crystal & symmetry & system & functional & remark & result \\
\hline
gas-phase dissociative electron attachment e⁻ + P(NEt2)2(OH) → P(NEt2)(OH) + NEt2⁻ & - & - & B2GP-PLYP-D3(BJ)//ωB97X-D3(BJ) & not checked against measurements & thermochemical threshold energy at 0 K 2.33 eV \\
H interstitial near the SiO$_2$/4H-SiC(1$\bar{1}$00) interface & - & 5.6 Å into the 4H-SiC from interface 2, bonded to 1 C at charge +1, bonded to 4 Si at charge -1 & HSE06 & one site in one model; this method missed its lab check; includes rebonding & mass-weighted displacement ΔQ between the charge states (+1/-1) 4.6 amu^½ Å \\
cubic aluminum & Fm$\bar{3}$m, No. 225 & random substitution of aluminum by platinum, defect-to-lattice-site ratio 2.9:100 & PBEsol & - & root-mean-square displacement of the atoms from their lattice sites 0.05 Å; largest principal strain against the perfect crystal at equal volume (in any cell, uncertain by up to 2 points) 0.9 % \\
diffusion of the interstitial C along the coincidence interface of C54 TiSi2(001) with Ru(0001) & - & matched at 1:3 surface cells, rotated by 29.9°, Ru strained by 2% and 1.4%, with a the shortest axis and c the longest & RPBE & the same calculation in r2SCAN missed its lab check; an idealized interface & segregation energy from the same defect in bulk TiSi2 (negative if bound) -0.66 eV \\
individual Si atom on the (110) surface of Cu & - & - & transition-state theory on r²SCAN+rVV10 & this method missed its lab check on barriers & rate per path of hopping in the second easiest direction (25 °C) 9.1e-16 s⁻¹; rate per path of hopping in the second easiest direction (100 °C) 3.4e-10 s⁻¹; rate per path of hopping in the second easiest direction (250 °C) 0.00076 s⁻¹; rate per path of hopping in the second easiest direction (400 °C) 2.5 s⁻¹ \\
amorphous GeSe & - & reaction Ge-Ge + H2 → Ge-H + H-Ge of one molecule with one Ge-Ge bond, at one 2.5 Å bond picked for a low product, with the attacked Ge bonded to 3 Se and 1 Ge, and the leaving Ge to 4 Ge at angles of 82°, 107° and 112° to the bond & r²SCAN+rVV10 & a learned potential made the glass & zero-point correction to the energy of the molecule beside the bond before it reacts (relative to the free gas and the empty glass) 0.10 eV; zero-point correction to the transition-state energy (relative to the free gas and the empty glass) 0.06 eV; zero-point correction to the reaction energy (from the free gas and the empty glass) 0.13 eV \\
aqueous cleavage of the Si-N bond of Si(SiH3)3-NHSiH3 (a cluster model of silicon-rich nitride) by water & - & neat H₂O, 3 added explicit H₂O, direct route other than the lowest-lying one located, no intermediate adduct & r²SCAN-D4/SMD//B3LYP-D4 & this method missed its lab check; ωB97M-V's Si-N barriers are far below those from measured etch rates & Gibbs energy barrier at 25 °C (largest rise from the reactants or any minimum reached first) 87.6 kJ/mol \\
Rh(CH$_3$)(PF$_3$)$_2$* → Rh(PF$_3$)$_2$* + CH$_3$* on Rh(100) & - & - & rev-vdW-DF2 & this method missed its lab check; a bond is so stretched that an adsorbate may be little more than its pieces; the barrier may be far too high, as the path may not begin at the reactant's lowest pose & activation barrier from the adsorbed reactant 0.33 eV \\
tetragonal Ta$_4$N$_3$ & I4/mmm, No. 139 & bound C–vacancy pair, with the vacancy on the N site,, lowest in energy of the symmetry-distinct N sites, C–Ta coordination number 6 & PBEsol on rescaled r²SCAN geometries & not checked against measurements & binding energy of interstitial C to the vacancy (positive if they attract, without zero-point energy) 0.61 eV; binding energy of interstitial C to the vacancy (positive if they attract, with zero-point energy from r2SCAN) 0.59 eV \\
amorphous gallium zinc oxide with an atomic Ga:Zn ratio of 1:5 & - & O atom (bonded to 2 Ga and 1 Zn; 3.10 Å from the defect) at interstitial H (charge +1; as a hydroxyl; nearest metals Ga at 2.5 Å, Zn at 2.6 Å, Zn at 2.9 Å, Zn at 2.9 Å and Zn at 3.0 Å) & HSE06 on r²SCAN geometries & such values missed their lab check; a learned potential made the glass & quadrupole coupling C_Q of ¹⁷O 5.01 MHz \\
gaseous La(vinyl)3 & - & name: trivinyllanthanum & binary-encounter-Bethe (BEB) theory on Hartree-Fock orbitals with an ωB97M-V threshold & not checked against measurements & total electron-impact ionization cross section at 70 eV 20.5 Å²; total electron-impact ionization cross section at 100 eV 19.6 Å²; total electron-impact ionization cross section at 200 eV 15.2 Å²; total electron-impact ionization cross section at 500 eV 8.79 Å²; total electron-impact ionization cross section at 1000 eV 5.29 Å² \\
gaseous W(C6H6)(CO)3 & - & from the crystal with space group P21/m, Z = 2 per primitive cell & rev-vdW-DF2 & - & lowest harmonic wavenumber 5 cm-1 \\